First-principles data

Q: What does DFT-PBEsol give for Li$_3$SbO$_4$ in I4/mmm?
A: The ρ$_{calc}$ is 4.675 g/cm^3, the average distance from each atom to its closest neighbor is 2.013 Å, the unit-cell edge length a is 4.138 Å, the unit-cell edge length c is 8.572 Å and the Sb-site bond length averaged over the 6 nearest neighbours is 2.016 Å.